Calculations on Ba₂PbGeO₆ (P2₁) with MACE-MPA-0 (machine-learned potential) yield an E_form of -2.10 eV per atom. Calculations on Nb₂Ta₂GeSi (P4mm) with DFT (LDA) yield an E_form of -0.41 eV per atom. Calculations on Cr3SnGe2 (P6/mmm) with DFT-PBEsol yield an E_form of 0.05 eV per atom. With PET-MAD-S 1.6 (machine-learned potential), we obtain for A15 Ti₃Ir an E_form of -0.64 eV per atom.